Compound & Space group & Theory & Result \\
\hline
CdZn$_{3}$Se$_{2}$STe & Cm & hybrid DFT (HSE06) & computed direct gap E$_{g}$,dir 1.802 eV; hole conductivity effective mass (directional harmonic mean) 0.310 m₀ \\
BaSe2 & I4/mcm & hybrid DFT (HSE06) & computed direct gap E$_{g}$,dir 2.400 eV \\
Sc$_{4}$SnO$_{8}$ & C2/m & DFT (PBEsol) & computed direct gap E$_{g}$,dir 4.024 eV \\
La$_{5}$YO$_{9}$ & P3m1 & hybrid DFT (HSE06) & computed direct gap E$_{g}$,dir 5.366 eV \\